DFT results

## Cd2ZnTe3 in Cc, Te on Cd's site, site 4a at 0.0 0.25 0.5
r2SCAN+rVV10 with HSE06 band edges results
double donor level (2+/1+) above E_v: 0.13 eV
double donor level (2+/1+) below E_c: 1.63 eV
donor level (1+/0) above E_v: 0.49 eV
donor level (1+/0) below E_c: 1.27 eV
acceptor level (0/1-) above E_v: 1.39 eV
acceptor level (0/1-) below E_c: 0.37 eV

## SrTiO3 in No. 74, native Sr interstitial (Sr(i))
r2SCAN with HSE06 band edges results
remark: By its imaginary polar vibration the perfect crystal would distort at 0 K, and these numbers are for the undistorted form
double donor level (2+/1+) above E_v: 3.38 eV
double donor level (2+/1+) below E_c: 0.00 eV
donor level (1+/0) above E_v: 3.38 eV
donor level (1+/0) below E_c: 0.00 eV